r²SCAN gives Li3FeN2 [Ibam] a theoretical band-gap energy of 1.7 eV.

HSE06 predicts that tetragonal SnAs4 [No. 88] has a theoretical band-gap energy of 0.0 eV.

r²SCAN+rVV10 predicts that MgV2Se4 [I-4m2] has a theoretical band-gap energy of 0.1 eV.

r²SCAN+U+rVV10 gives CoSn2O2F3 [P21/c] a theoretical band-gap energy of 2.2 eV.

Experiment gives Ag2WO4 (β) an optical gap of 2.93 eV (powder, UV-vis diffuse reflectance). HSE06 predicts that orthorhombic disilver tungstate [No. 58] has a theoretical band-gap energy of 3.3 eV.

r²SCAN predicts that tetragonal Mn4Ni3Cu8Au [No. 99] has a theoretical band-gap energy of 0.0 eV.

HSE06 gives Mg5CdO6 [C2/m] a theoretical band-gap energy of 4.5 eV.

Experiment gives BaGa2GeSe6 (R3) a band gap of 2.81 eV. r²SCAN gives trigonal BGGSe [No. 145] (non-spin-polarized) a theoretical band-gap energy of 2.2 eV.

r²SCAN predicts that tetragonal Li2Cu2O3 [No. 139] has a theoretical band-gap energy of 0.0 eV.

r²SCAN+rVV10 predicts that monoclinic Ag2Hg2GeO5 [No. 4] has a theoretical band-gap energy of 0.1 eV.

r²SCANh predicts that monoclinic Ba2Co2O5 [No. 4] has a theoretical band-gap energy of 2.3 eV.

HSE06 gives CaS3O9 [C2] a theoretical band-gap energy of 4.1 eV.